CuInNiSc (F-43m) was studied in DFT-r2SCAN, where its imaginary part of the interband dielectric function at 0.5 eV equals 71, its imaginary part of the interband dielectric function at 0.75 eV equals 24, its imaginary part of the interband dielectric function at 1 eV equals 28, its imaginary part of the interband dielectric function at 1.25 eV equals 30, its imaginary part of the interband dielectric function at 1.5 eV equals 19 and its imaginary part of the interband dielectric function at 2 eV equals 12. Within DFT-r2SCAN, La2Ni3PdSn4 (P-4m2) is found to have an imaginary part of the interband dielectric function at 3 eV of 9.3 and an imaginary part of the interband dielectric function at 5 eV of 7.5.